Computed values

Within HSE06 on r²SCAN geometries, a Ga atom (bonded to 4 O; 3.82 Å from the defect) (the lower in coupling of 2 such) at interstitial H (charge -1; as a hydroxyl; nearest metals Ga at 2.6 Å, Ga at 2.7 Å, In at 2.7 Å, In at 2.8 Å and In at 3.2 Å) in amorphous mixed oxide of indium, gallium and zinc in the atomic proportions 3:1:1 (remark: such values missed their lab check; a learned potential made the glass; metals trap two of the electrons, and in HSE06 such forms are almost never as stable as charge +1; the sign means little, as η is near 1) is found to have a C_Q (e²qQ/h) of ⁷¹Ga of -23.2 MHz.
polar orthorhombic (Pca21) HfO₂ with La on 12.5% of the cation sites and F on 6.25% of the anion sites (stress-free, one quasi-random Hf28La4O60F4 cell, single domain, axis 1 the long one and 3 along the polarization as counted from fluorite) was studied in r²SCAN+rVV10, where its electronic (clamped-ion) part of the piezoelectric coefficient e33 equals 0.53 C/m2, its ion-relaxation contribution to e33 equals -1.64 C/m2 and its clamped-ion component C33 of the elastic tensor equals 416 GPa.
Cl-modified α-quartz SiO₂(0001) with Cl in place of 6.3 OH per nm², on a surface of 9.7 geminal silanols per nm² (1.44 nm² cell) was studied in r²SCAN+rVV10 (remark: a rebuilt layer, which a real surface needn't reach), where its vacuum level shift relative to the unmodified surface, referenced to the electrostatic potential deep in the slab equals 0.35 eV.
An O atom (bonded to 3 Ga; 3.83 Å from the defect) at an O vacancy holding two H (charge +2; as one H on metal and a hydroxyl; the missing O was bonded to 3 Ga; nearest metals Ga at 1.9 Å, Ga at 2.2 Å, Ga at 2.3 Å, In at 3.5 Å and Ga at 3.7 Å) in amorphous In-Ga mixed oxide with a molar In-to-Ga ratio of 1:5 was studied in LAK on r²SCAN geometries (remark: such values missed their lab check; a learned potential made the glass), where its ¹⁷O C_Q equals 5.16 MHz.
Within LAK on r²SCAN geometries, a Ga atom (bonded to 5 O at 1.86 to 2.08 Å) (the higher in coupling of 2 such) in amorphous In-Ga mixed oxide with a molar In-to-Ga ratio of 1:1 (defect-free, quenched sample 6) (remark: such values missed their lab check; a learned potential made the glass) is found to have a C_Q (e²qQ/h) of ⁷¹Ga of 24.8 MHz.
Randomly placed Co atoms on Ru sites in Ru (space group P63/mmc) (3.1 per 100 lattice sites, begun with parallel moments) was studied in PBEsol, where its atomic RMSD from ideal lattice sites equals 0.02 Å and its maximum principal strain relative to the perfect crystal at equal volume, in any cell, ±2 percentage points equals 0.1 %.
A N–Mg defect pair (N(O)–Mg(Zr)) in baddeleyite (zirconium dioxide) (charge +2, spin 1/2, on the O site with 3 Zr at a mean 2.09 Å, about C1 symmetry, nucleus: Zr with 7 O at 2.04 to 2.47 Å, 3.54 Å from the atom with the most spin) was studied in DD-PBE0 on HSE06 geometries (remark: the isotropic part is numerically unsure by about 3 MHz; the isotropic part lacks core polarization), where its ⁹¹Zr isotropic hyperfine coupling constant equals -4.55 MHz.
The reaction Si-H* + SiH3Me → Si-SiH2Me* + H2 (ligand exchange on a hydrogen-ended surface) on hydrogen-passivated Si(100)-2×1 surface with one H bonded to each dimer Si atom (1.18 nm² cell) was studied in HSE06-D3(BJ)//r²SCAN+rVV10 (remark: its k-points omit Γ, so the gap may be too wide), where its lowest unoccupied eigenvalue of the final-state slab (E_vac = 0, any gas-phase product removed) equals -3.23 eV.
Within r²SCAN, C on In's site in InAl3P4 (space group P-43m) (an ordered alloy) is found to have a Bader charge on C for defect charge state q = +1 of -1.07 e, a Bader charge on C for defect charge state q = 0 of -1.29 e and a Bader charge on C for defect charge state q = -1 of -1.75 e.
Within HSE06, substitutional Re on the Ga site (Re(Ga)) in β-gallium(III) oxide (charge +3, spin 1/2, on the Ga site with 6 O at a mean 2.00 Å, about Cs symmetry, nucleus: Ga with 4 O at 1.80 to 1.99 Å, 3.44 Å from the atom with the most spin) is found to have an e²qQ/h for ⁶⁹Ga of 51.7 MHz, an EFG asymmetry (Vxx − Vyy)/Vzz of 0.05 and a Voronoi atomic spin population ρ of 0.000 electrons.
Within r²SCAN, an In atom (bonded to 6 O; 3.72 Å from the defect) at an O vacancy with one H 2.6 Å away (charge -1; as H on metal; the missing O was bonded to 3 In; the metals nearest to the vacant site are In at 1.9 Å, In at 2.2 Å, In at 2.3 Å, In at 2.9 Å and Zn at 3.2 Å) in amorphous mixed oxide of indium, gallium and zinc in the atomic proportions 10:1:1 (remark: such values missed their lab check, which had only other elements; a learned potential made the glass; it may ionize in a larger cell; metals trap two of the electrons, and in HSE06 such forms are almost never as stable as charge +1) is found to have a ¹¹⁵In NQCC (C_Q) of 243 MHz and an electric-field-gradient (EFG) asymmetry η of 0.83.
A loss peak (mostly the bend of OH bonded to two Hf) in the infrared difference spectrum (after less before, reacting groups only, field normal to the surface, 20 cm-1 line width) of the step O-H* + MoO2Cl2 → O-MoO2Cl* + HCl on hydroxylated m-HfO₂(001) (7.6 μ-OH per nm²) (1.1 nm² cell) was studied in r²SCAN+rVV10 (remark: not checked against measurements; the product may have lower forms), where its IR intensity loss per cell (equivalent single line of the same peak height) equals 2.5 km/mol.
An O atom (bonded to 2 In and 1 Ga; 2.54 Å from the defect) at an O vacancy holding two H (charge 0; as two H on metals; the missing O was bonded to 2 In and 2 Ga; nearest metals Ga at 2.0 Å, Ga at 2.0 Å, In at 2.6 Å, In at 2.6 Å and Ga at 3.5 Å) in amorphous In-Ga oxide (In:Ga = 2:1) was studied in HSE06 on r²SCAN geometries (remark: such values missed their lab check; a learned potential made the glass), where its ¹⁷O C_Q equals 5.00 MHz.
The reaction Sn-O + HBr → Sn-Br + H-O of one molecule with one Sn-O bond in non-crystalline SnO₂ (at one 2.06 Å bond picked as typical, with the attacked Sn bonded to 5 O, and the leaving O to 3 Sn at angles of 119° and 131° to the bond, in the product) was studied in r²SCAN+rVV10 (remark: a learned potential made the glass; other bonds change too; the molecule falls apart with no barrier), where its separation between the Sn under attack and the departing O equals 3.09 Å, its Sn···Br separation of the attacked centre and the guest molecule's Br equals 2.89 Å, its distance between the Br of the molecule and the transferred H equals 2.42 Å and its interatomic distance between the departing O and the migrating H equals 1.00 Å.
Within HSE06 ΔSCF on r²SCAN+rVV10 geometries, an F atom (bonded to Si of the surface; F-surface Si 1.57 Å) of reacted MoF6 (split into F3Mo (on N) and 3 × F (on Si)) on clean β-Si₃N₄(0001) surface (coverage 0.67 per nm²) (remark: its lab check passed, but had no case like this; the surface is metastable, as it has a lower form; other products may be lower) is found to have an EB(F 1s) (adsorbate-free surface E_vac = 0, calibrated to one experimental line) of 691.58 eV.
Sb in place of one Ru atom 4.2 Å below the Al/Ru-terminated RuAl(110) surface was studied in rev-vdW-DF2, where its height h of Sb above the top atoms of the bare surface equals -4.11 Å, its Sb offset from the lattice site equals 0.12 Å, its minimum Sb–Al interatomic distance equals 2.76 Å, its minimum Sb–Ru interatomic distance equals 2.81 Å, its partial charge on Sb from Bader analysis equals -0.60 e and its greatest distance moved by a host atom equals 0.31 Å.
the reaction Ti(N(CH3)2)Cl2* → Ti(N(CH3)2)Cl* + Cl* on Si-terminated C49-TiSi2(021) (axes a < c < b) was studied in r²SCAN+rVV10//rev-vdW-DF2 (remark: this method puts whole depositions too far uphill), where its energy of reaction with all species adsorbed separately equals -0.66 eV.
A Ga atom (bonded to 5 O; to 4 O without the defect; 3.37 Å from the defect) at an O vacancy (charge +2; the missing O was bonded to 2 Ga and 1 Zn; nearest metals Zn at 1.5 Å, Ga at 2.1 Å, Ga at 2.9 Å, Zn at 3.1 Å and Ga at 3.3 Å) in amorphous Ga-Zn oxide (Ga:Zn = 1:1) was studied in HSE06 on r²SCAN geometries (remark: such values missed their lab check; a learned potential made the glass; includes a lasting rearrangement of the glass), where its C_Q (e²qQ/h) of ⁷¹Ga equals 20.0 MHz.
an adlayer of MeCp on Rh(100) (1.16 nm² cell) was studied in r²SCAN+rVV10//rev-vdW-DF2 (remark: not checked against measurements), where its average formation energy per adsorbate at a coverage of 0.9 nm⁻², relative to gas-phase CH₄ and H₂ equals 4.04 eV, its average formation energy per adsorbate at a coverage of 1.7 nm⁻², relative to gas-phase CH₄ and H₂ equals 4.11 eV, its average formation energy per adsorbate at a coverage of 2.6 nm⁻², relative to gas-phase CH₄ and H₂ equals 4.33 eV and its average formation energy per adsorbate at a coverage of 3.4 nm⁻², relative to gas-phase CH₄ and H₂ equals 4.74 eV.
Sc on Mg's site next to a vacancy of Mg in MgO (space group Fm-3m) (in its lowest form at each charge) was studied in HSE06 (remark: the supercell may bias an open shell's anisotropy; not checked against measurements), where its Fermi level above EV at which the stable charge state changes between 0 and -1, for a hydrostatic volume change of -1.5% equals 0.747 eV, its Fermi level above EV at which the stable charge state changes between 0 and -1, for a hydrostatic volume change of +1.5% equals 0.729 eV, its charge transition level ε(0/-1) relative to the VBM at -2% biaxial strain in the (001) plane, most favorable defect orientation equals 0.718 eV, its charge transition level ε(0/-1) relative to the VBM at +2% biaxial strain in the (001) plane, most favorable defect orientation equals 0.721 eV, its CTL (0/-1) from the valence band edge at -1% strain, [110] uniaxial loading, most favourable orientation equals 0.711 eV and its CTL (0/-1) from the valence band edge at +1% strain, [110] uniaxial loading, most favourable orientation equals 0.698 eV.
NaCl-type CaO with 8 Be substituted for Ca per 16 formula units (one quasi-random cell, stress-free) was studied in r²SCAN+rVV10 (remark: not checked against measurements; the rock-salt cell is probably only metastable; the rock-salt cell is partly reconstructed), where its energy with respect to 0.5 rock-salt CaO + 0.5 wurtzite BeO equals 390.2 meV per formula unit.
Within HSE06 (partly with r²SCAN force constants) + T-matrix and Boltzmann transport, substitutional Ga on the C site (Ga(C)) in 4H-silicon carbide (4H polytype, hexagonal (h) C site, neutral, 1 unpaired electron, 1e20 defects/cm³, averaged over directions) (remark: the same calculation in r2SCAN missed its lab check; leaves out scattering by the defect's spin or reorientation; rough, as its electronic state depends on the k-points) is found to have a κ_lat at 300 K with the defects modeled as pure mass disorder of 218 W/m-K and a lattice thermal conductivity κL at 300 K including only the force-constant perturbation of the defect of 139 W/m-K.
Within TASK on r²SCAN+rVV10 geometries, γ-InSe (R3m) with Cd on 6.25% of the In sites (1.1×10²¹ cm⁻³) (bulk layered crystal, periodic array of neutral dopants, site beside 3 Se and 1 In (in its layer's lower half, along z), at the undoped r2SCAN+rVV10 lattice, site symmetry 3m, no spin-orbit coupling) (remark: not checked against measurements; another form is close in energy, and other methods may prefer it) is found to have a free-hole-to-acceptor ratio p/NA of 1.
Within rev-vdW-DF2, MoO2Br2 adsorbed on Mo(321) precovered with 16.2 B per nm² (1.11 nm² cell) (remark: this method missed its lab check on clean surfaces; it may split as it lands; an adsorbed state may be short-lived; the search may have missed a lower arrangement of the layer) is found to have a ΔΔE_ads vs. clean surface (positive = weaker binding) of 2.99 eV.
An O atom (bonded to 1 Ga and 3 Zn at 1.87 to 2.13 Å) in amorphous mixed oxide of indium, gallium and zinc in the atomic proportions 2:1:3 (defect-free, quenched sample 5) was studied in r²SCAN with semicore states (remark: such values missed their lab check; a learned potential made the glass), where its ¹⁷O C_Q equals -3.09 MHz.
Within r²SCAN on HSE06 geometries, a N–Sc defect pair (Nᵢ–Sc(Ga)) in gallium nitride (charge +1, spin 1, about Cs symmetry, nucleus: N with 1 N at 1.26 Å, 2 Ga at 1.98 Å and 1 Sc at 2.59 Å, part of the defect, 1.26 Å from the atom with the most spin) is found to have a ¹⁴N nuclear quadrupole coupling constant of 0.68 MHz and a Voronoi atomic spin population ρ of 0.710 electrons.
Al on Ge's site next to Al on Ge's site in diamond-cubic Ge (space group Fd-3m) (net spin 0 μB at charge 0 and 1 μB at charge -1) was studied in HSE06 (remark: the pair isn't bound at some charges; one charge would lose its carrier to a band; such values missed their lab check), where its ΔE_rel at q = 0, initial geometry q = -1 equals 0.00 eV, its Huang–Rhys factor on the q = 0 potential energy surface, starting from the q = -1 structure equals 0.22, its 1D effective phonon energy ħΩ, charge 0, 0/-1 CCD equals 15 meV, its ΔE_rel at q = -1, initial geometry q = 0 equals 0.10 eV, its Huang–Rhys factor on the q = -1 potential energy surface, starting from the q = 0 structure equals 4.4 and its 1D effective phonon energy ħΩ, charge -1, 0/-1 CCD equals 23 meV.
An Ir interstitial (Irᵢ) in alpha-aluminum oxide (space group R3̄c) (charge +1, atom: O with 4 Al at 1.85 to 2.40 Å and 1 Ir at 2.01 Å, 2.0 Å from the defect) was studied in r²SCAN ΔSCF (remark: such values missed their lab check), where its O 1s core-electron binding energy shift (ΔCEBE) relative to the pristine lattice equals 0.61 eV, its initial-state contribution to the O 1s core-level shift relative to the perfect crystal equals 1.10 eV and its final-state contribution to the O 1s core-level shift relative to the perfect crystal equals -0.49 eV.
Within HSE06 on r²SCAN+rVV10 geometries, zinc blende AlN with Zn on 4.17% of the cation sites and Ge on 4.17% of the cation sites (stress-free, one quasi-random Al44Zn2Ge2N48 cell) (remark: this method missed its lab check) is found to have a calculated band gap Eg (counting any defect levels) of 3.3 eV.
C on O's site near the interface of amorphous Al2O3 on β-Ga2O3(-201) (0.8 Å into the β-Ga2O3 from interface 1) was studied in HSE06 (remark: one site in one model; shallow levels aren't counted; the defect moves or rebonds away from this site; includes a wider rearrangement of the stack), where its stable charge state q for EF at valence-band maximum of β-Ga₂O₃ equals 6 e and its favoured charge state q at EF = E_CBM of β-Ga₂O₃ equals -1 e.
A Ni interstitial (Niᵢ) in zinc oxide (charge +2, 2 unpaired electrons) was studied in HSE06, where its nickel–oxygen distance for the 3 closest oxygen neighbors equals 2.05 Å, its radial force constant kr between Ni and each of its 3 nearest O neighbours equals 4.2 eV/Å², its distance from Ni to each of its 4th through 6th closest O neighbors equals 2.27 Å, its radial spring constant between nickel and the 4th to 6th closest oxygen atoms equals -0.3 eV/Å², its nickel–zinc distance for the 3 closest zinc neighbors equals 2.39 Å and its radial force constant kr between Ni and each of its 3 nearest Zn neighbours equals 6.5 eV/Å².
An In atom (neighbours O at 2.13, 2.13, 2.14, 2.15 and 2.22 Å; nearest metal Ga at 3.10 Å; 2.49 Å from the defect) at an O vacancy with one H 4.0 Å away (charge 0; as H on metal; the missing O was bonded to 4 Zn; the metals nearest to the vacant site are Zn at 1.7 Å, Zn at 1.9 Å, Zn at 2.0 Å, In at 2.5 Å and Zn at 3.2 Å) in amorphous mixed oxide of indium, gallium and zinc in the atomic proportions 5:1:6 was studied in HSE06 on r²SCAN geometries (remark: not checked against measurements; a learned potential made the glass; it may ionize in a larger cell; this method's Ga and In couplings were 30 to 70% too small in two measured radicals; the isotropic part lacks core polarization; this form is never the stable one in HSE06), where its isotropic hyperfine interaction with the indium-115 nucleus equals 148 MHz, its weakest principal hyperfine coupling to the indium-115 nucleus equals 143 MHz, its middle eigenvalue of the In-115 hyperfine matrix (ordered by magnitude) equals 143 MHz and its largest-magnitude principal value of the ¹¹⁵In hyperfine tensor equals 160 MHz.